Simulation summary

- a-InGaZnO4 at a low density of 5.53 g/cm³, O atom (bonded to 2 In and 1 Ga at 1.86 to 2.13 Å), defect-free, quenched sample 2: DFT (r2SCAN) (remark: such values missed their lab check; a learned potential made the glass) oxygen-17 quadrupolar coupling C_Q 4.99 MHz, quadrupole asymmetry parameter η 0.72